Calculated properties

cubic Al4N3P in #215 by PBEsol → lowest Γ-point phonon frequency excluding acoustic modes (imaginary reported as negative) 236.8 cm-1, Tr(κ_L)/3 at room temperature 63.82 W m⁻¹ K⁻¹, average lattice thermal conductivity of the isotopically pure crystal at room temperature 63.83 W m⁻¹ K⁻¹
In2AlPAs2 in Cm by HSEsol → theoretical band-gap energy 1.3 eV